Within PBE0-D3(BJ)//ωB97X-D3(BJ), the gas-phase dissociative ionization e⁻ + Mn(iPr-amd) → Mn⁺ + iPr-amd + 2 e⁻ (iPr-amd: N,N'-diisopropylacetamidinato) (remark: not checked against measurements) is found to have a thermochemical threshold energy at 0 K of 10.05 eV.
Within B2GP-PLYP-D3(BJ)//ωB97X-D3(BJ), the gas-phase dissociative electron attachment e⁻ + Zr(allyl)Cl3 → Zr(allyl)Cl2 + Cl⁻ (remark: not checked against measurements) is found to have a thermochemical threshold energy at 0 K of 0.97 eV.
Within ωB97M-V//ωB97X-D3(BJ), the gas-phase dissociative ionization e⁻ + SiH3(CH2Ph) → SiH2(CH2Ph)⁺ (rearranged) + H + 2 e⁻ (remark: not checked against measurements) is found to have a thermochemical threshold energy at 0 K of 10.20 eV.
electron-impact dissociative attachment of C5F12 gas forming CF3CF2CFCF2CF3 and F⁻ (parent molecule: perfluoropentane) was studied in PBE0-D3(BJ)//ωB97X-D3(BJ) (remark: not checked against measurements), where its thermochemical threshold energy at 0 K equals 1.39 eV.